First-principles data

compound	space group	system	functional	remark	calculated electronic band gap [eV]
tetragonal Mg₃NbIr₄	I4/mmm	-	HISS	-	0.00
MnTiF6	Fm-3m	-0.5% biaxial strain in the (111) plane	PBEsol	doubtful	1.06
cubic PtAg₇	Fm3̄m	-	rMS-RPBEl	-	0.00
tetragonal europium oxyiodide (EuOI)	P4/nmm	-	HSE06+D3(BJ)	doubtful	1.17
Mn3Ir13	Amm2	-	HSE06	not the ground state	0.00
trigonal Mo₂SSe₂Te	P3m1	(0001) plane strained biaxially by +2%	HSE06	-	0.51
TlInO2	Ima2	-	HSE06	-	2.68
orthorhombic Co₂Ni₃Al₄	Pmmm	-	PBEsol	-	0.00